Q: What does GGA-PBE give for a sheet of BaSrHf2Se12 (remark: doubtful: the cell and its end members may not have kept one structure)?
A: The ΔE_mix vs. isostructural 2D SrHfSe6 and 2D BaHfSe6 is 5.303 meV per atom.